First-principles data

When a neutral P vacancy (7-fold site) in Zr2As3P (Pm) (24-atom cell, from the pure elements) is calculated with PET-OMat-S (machine-learned potential), the energy of formation is 2.27 eV.
When neutral boron in an interstitial position (B_i) in bismuth monotelluride (No. 164) (36-atom cell, Bi-rich) is calculated with MACE-MPA-0+D3(BJ) (machine-learned potential), the energy of formation is 2.72 eV.
When a neutral missing barium atom (v_Ba) in Ba2LaCu2TaO8 (No. 123) (28-atom cell, from the pure elements) is calculated with PET-OMat-S (machine-learned potential), the energy of formation is 7.14 eV.
We ran PET-OMat-S (machine-learned potential) on a neutral missing boron atom (v_B) in kotoite (Mg3B2O6) (44-atom cell, from the pure elements) and found that its energy of formation is 10.07 eV.
We ran SevenNet-0 (machine-learned potential) on a neutral Li interstitial in HfTe2 (P-3m1) (under +1.2% of biaxial strain in the (0001) plane, 27-atom cell, Te-rich) (remark: doubtful: it includes the strain energy of another functional's geometry) and found that its energy of formation is -1.14 eV.
When a neutral missing nitrogen atom (v_N) (next to 6 Hf) in Hf6ZrInN8 (No. 139) (32-atom cell, from the pure elements) is calculated with r2SCAN (remark: doubtful: it includes the strain energy of another functional's geometry), the energy of formation is 3.62 eV.
We ran PBE on a neutral missing zinc atom (v_Zn) in hexagonal zinc sulfide (under -1% of biaxial strain in the (0001) plane, 36-atom cell, Zn-rich) and found that its energy of formation is 4.03 eV.
When a neutral missing nitrogen atom (v_N) in molybdenum mononitride (No. 194) (32-atom cell, Mo-rich) is calculated with r2SCAN, the energy of formation is 0.57 eV.